With r2SCAN+rVV10, we obtain for NbCrSe<sub>4</sub>S (P2<sub>1</sub>/m, No. 11) a bulk modulus of 42 GPa.
With DFT (r2SCAN), we obtain for the Pt-Zn compound Pt<sub>2</sub>Zn (P2/m, No. 10) a reflectance at 450 nm of 58 %, a reflectance at 550 nm of 62 %, a reflectance at 633 nm of 64 % and a reflectance at 650 nm of 64 %.